DFT results

DFT (PBEsol) predicts that the band of the Si-O stretch of OH bonded to Si (mixed with the bend of OH bonded to Si; motion of the slab's own bonds; the lower in wavenumber of 2 such; one mode per cell) at the reacting site after the step O-SiMe3* + AlMe3 → O-AlMe2* + SiMe4 (earlier: SiMe3(NMe2) binds at O-H and loses NMe2 as HNMe2) on low-cristobalite SiO₂(101) (single-silanol coverage: 4.9 nm⁻²) (cell covering 1.6 square nanometres) (remark: such values missed their lab check in r2SCAN+rVV10; the product may have lower forms) has a harmonic vibrational frequency of 906 cm-1.
r2SCAN+rVV10 predicts that the band of the bend of OH bonded to two Hf (the 2nd highest in wavenumber of 3 such; one mode per cell) at the reacting site after the step N-H* + MoO2Cl2 → N-MoO2Cl* + HCl on aminated monoclinic HfO2(001), with 3.8 bridging NH2 and 3.8 bridging OH per nm² (1.1 nm² cell) (remark: such values missed their lab check in r2SCAN+rVV10; the product may have lower forms) has a harmonic vibrational frequency of 1220 cm-1 and an ω_harm (D in place of H) of 880 cm-1.
rev-vdW-DF2 gives the band of the symmetric C-H stretch of CH2 bonded to C and three Ru (one mode per cell) at the reacting site before the step Et* → CH2=CH2* + H* (earlier: Et is adsorbed alone) on pristine Ru(0001) slab (cell covering 1.0 square nanometres) (remark: such values missed their lab check in r2SCAN+rVV10) a harmonic vibrational frequency of 2337 cm-1.